formula  symmetry  system  experimental value  theory  result
ZrTi2Nb intermetallic  Pbcm  -  -  DFT (r2SCAN)  formation energy 0.04 eV per atom
zinc telluride (ZnTe)  P4/nmm  -  ZnTe (zincblende, F-43m): bulk modulus 51 GPa  r2SCAN+rVV10  bulk modulus 22 GPa
silver nickel oxide (AgNiO3)  R-3  double counting: fixed, bands: r2scan, kelvin: 600  -  r2SCAN+DMFT at 600 K with a fixed double counting  magnetic ions' share of the states at the poorer edge of the gap by DMFT, taken as 0 if there is no gap or a wide band sets it 0.00 %
Mg2PtSi  P63/mmc  -  -  DFT (r2SCAN)  bulk modulus 109 GPa
tin iridium oxide (Sn2IrO6)  Pmn21  -  -  r2SCAN+rVV10  volume 11.5 Å³ per atom
NaBaPoBr  P4/nmm  -  -  DFT (r2SCAN)  net magnetic moment 0.00 μB per atom
Nb3SbS6  P63/mcm  element: Sb  -  PET-MAD, harmonic, on a structure that the potential relaxed and DFT didn't  lowest optical phonon at Γ (negative if imaginary) by a learned potential 51 cm⁻¹; highest phonon at Γ without the LO shift by a learned potential 378 cm⁻¹; lowest phonon among the waves that double the cell (negative if imaginary) by a learned potential 34 cm⁻¹; most imaginary phonon (negative, or 0 if there is none) by a learned potential 0 cm⁻¹; top of the phonon spectrum by a learned potential 378 cm⁻¹; mean phonon frequency by a learned potential 238 cm⁻¹
zirconium niobium silicide (ZrNbSi2)  P21/c  spin polarisation off  -  DFT (r2SCAN)  volume 16.8 Å³ per atom
Li2CdSn  Fm-3m  -  -  DFT (r2SCAN)  density 5.45 g/cm³; energy above competing phases 41 meV/atom; states at Fermi level 0.32 per eV per atom
cesium copper sulfide (CsCuS)  Cmcm  -  -  hybrid DFT (HSE06)  computed least direct gap 2.62 eV
Fe5PdGa6  Immm  -  -  DFT (r2SCAN)  density 8.40 g/cm³; energy above competing phases 72 meV/atom; cohesive energy 3.84 eV/atom; states at Fermi level 0.38 per eV per atom
Sr2La4Al3Ti2WO18  P-1  -  -  hybrid DFT (HSE06)  largest atomic moment 1.07 μB; magnetisation 0.00 T; lead of parallel spins over the best other order -77 meV per magnetic atom
tantalum nitride (TaN2)  Pcca  -  -  DFT (r2SCAN)  net magnetic moment 0.00 μB per atom
tin vanadium oxide (Sn2VO5)  C2/c  -  -  r2SCAN+U+rVV10  largest atomic moment 1.50 μB; magnetisation 0.00 T; lead of parallel spins over the best other order -3 meV per magnetic atom
alpha-Sr3(PO4)2  R-3m  -  -  hybrid DFT (HSE06)  computed least direct gap 7.61 eV
Ni4V4SbTe7  Pm  -  -  r2SCAN+rVV10  density 6.97 g/cm³; energy above competing phases 63 meV/atom; cohesive energy 4.10 eV/atom; states at Fermi level 0.66 per eV per atom